Simulation summary

Task: estimate the DFT-LDA result for AuCu2 [Cmcm].
Answer: atomic volume 13 Å^3/atom